Task: estimate the r2SCAN+rVV10 result for Ag2PtF6 (R-3, #148).
Answer: mean onsite force constant of the silver atoms 53 N/m, mean onsite force constant of the platinum atoms 848 N/m and mean onsite force constant of the fluorine atoms 148 N/m

Q: What does r2SCAN give for ordered TiGe0.5Si1.5 (Pmmn, #59)?
A: The mean onsite force constant of the titanium atoms is 204 N/m, the mean onsite force constant of the germanium atoms is 175 N/m and the mean onsite force constant of the silicon atoms is 151 N/m.

Task: estimate the r2SCAN result for ZnCrTeO6 (P-31c, #163).
Answer: mean onsite force constant of the zinc atoms 83 N/m, mean onsite force constant of the chromium atoms 445 N/m, mean onsite force constant of the tellurium atoms 690 N/m and mean onsite force constant of the oxygen atoms 240 N/m

Q: What does r2SCAN give for YMn8Fe4 (Cm, #8)?
A: The mean onsite force constant of the yttrium atoms is 107 N/m, the mean onsite force constant of the manganese atoms is 116 N/m and the mean onsite force constant of the iron atoms is 149 N/m.